Calculated properties

Within DFT (LDA), Be2TeO (Cm) is found to have a hole effective mass (harmonic mean over directions) of 0.580 m₀, a G_VRH of 26.74 GPa, a Young's modulus (Voigt–Reuss–Hill average) of 69.08 GPa, a highest zone-center phonon frequency of the computed cell of 1034 cm-1, a ν_VRH of 0.292 and a polycrystalline longitudinal sound velocity of 4.634 km s⁻¹.
Within r2SCAN+SOC, Hf5Ti2C7 (R3m) is found to have a hole effective mass (harmonic mean over directions) of 1.185 m₀.
Within DFT (r2SCAN), BiAg5Ba2Se5S (Cm) is found to have a hole effective mass (harmonic mean over directions) of 0.884 m₀, a highest zone-center phonon frequency of the computed cell of 230.2 cm-1 and an alloy formation enthalpy from the C2/m parent compounds Ba2Ag5BiS6 and Ba2Ag5BiSe6 of 3.271 meV per atom.
Within hybrid DFT (HSE06), ZnCa2O3 (C2/m) (remark: doubtful) is found to have a hole effective mass (harmonic mean over directions) of 1.556 m₀.
InAuHf (F-43m) was studied in TASK, where its hole effective mass (harmonic mean over directions) equals 0.450 m₀.
Within DFT (r2SCAN), Cs3BO3 (P63/m) is found to have a hole effective mass (harmonic mean over directions) of 5.426 m₀.
Fr2ZnF4 (I4/mmm) was studied in DFT (r2SCAN) (remark: doubtful), where its hole effective mass (harmonic mean over directions) equals 4.604 m₀.
Zn3CdSe3Te (Pmm2) was studied in LDA+U, where its hole effective mass (harmonic mean over directions) equals 0.181 m₀.
Within DFT (PBEsol), VAg3Se4 (P-43m) is found to have a hole effective mass (harmonic mean over directions) of 0.566 m₀, a G_VRH of 9.96 GPa, a Young's modulus (Voigt–Reuss–Hill average) of 26.48 GPa, an elastic constant C11 of 48.43 GPa and an elastic constant C12 of 14.69 GPa.
Ra2NaO6Br (Fm-3m) was studied in r2SCAN+D3(BJ) (remark: doubtful), where its hole effective mass (harmonic mean over directions) equals 2.771 m₀.
Sc2SiGeO7 (Cm) was studied in DFT (PBEsol) (remark: doubtful), where its hole effective mass (harmonic mean over directions) equals 2.766 m₀.
Within rVV10, Ba2AsPS6 (R3) is found to have a hole effective mass (harmonic mean over directions) of 0.841 m₀.
Bi2Sn2Te5 (P-3m1) was studied in mBEEF, where its hole effective mass (harmonic mean over directions) equals 0.171 m₀.
Mg4PAsI2 (P2/m) was studied in DFT (r2SCAN), where its hole effective mass (harmonic mean over directions) equals 0.363 m₀, its G_VRH equals 21.99 GPa, its Young's modulus (Voigt–Reuss–Hill average) equals 56.73 GPa, its highest zone-center phonon frequency of the computed cell equals 318.6 cm-1, its ν_VRH equals 0.290 and its polycrystalline longitudinal sound velocity equals 4.374 km s⁻¹.
In2Ca2O5 (I-42m) was studied in r2SCAN+D4, where its hole effective mass (harmonic mean over directions) equals 1.690 m₀.
Cs2SrRuO6 (Fm-3m) was studied in hybrid DFT (HSE06) (remark: doubtful), where its hole effective mass (harmonic mean over directions) equals 3.930 m₀.